{"formula": "Tl₂SiCl₆", "sg": "Fm-3m, #225", "xc": "r²SCAN+rVV10", "magnetization M [μ_B/atom]": 0.00}
{"formula": "KSbP₂Se₆", "sg": "P2₁, #4", "xc": "r²SCAN+rVV10", "magnetization M [μ_B/atom]": 0.00}